First-principles data

amorphous SiCN:H dielectric whose H atomic fraction is 39% (represented by Si36N22C28H54), reaction Si-H + HCl → Si-Cl + H2 of one molecule with one Si-H bond, at one 1.49 Å bond picked as typical, with the attacked Si bonded to 2 H and 2 C, and the leaving H to 1 Si, at the transition state by r2SCAN+rVV10 (remark: the glass is a bond-switching model) => Bader charge of the attacked Si 2.70 e, Bader charge of the leaving H -0.21 e, Bader charge of the molecule's Cl -0.70 e, Bader charge of the transferred H 0.11 e